Simulation summary

- cadmium zinc sulfide (CdZn₄S₅) in #160: PBEsol lowest optical phonon frequency at Γ (imaginary shown as negative) 38.36 cm⁻¹, average ε_∞ 6.160, average κ_L at 300 K 11.68 W m-1 K-1, lattice thermal conductivity perpendicular to the c axis at 300 K 13.56 W m-1 K-1, lattice thermal conductivity in the c direction at 300 K 7.906 W m-1 K-1, mean κ_lat of the monoisotopic crystal at T = 300 K 12.41 W m-1 K-1 [expt.: Cd0.2Zn0.8S (alloy): electronic permittivity = 5.1 (infrared reflection)]
- Sc3S2 in R-3m: rev-vdW-DF2 D(E) averaged from about 0.2 eV below to about 0.2 eV above E_F 0.959 states/eV per atom
- Zn3SeTeS in Cc: PBEsol mean Te–neighbor distance (4 nearest neighbors) 2.599 angstrom, mean S–neighbor distance (4 nearest neighbors) 2.342 angstrom
- Ga₃AlAs₂Sb₂ in #160, +2% uniaxial strain along [1-100]: r²SCAN average volume per atom 26.2 Å^3/atom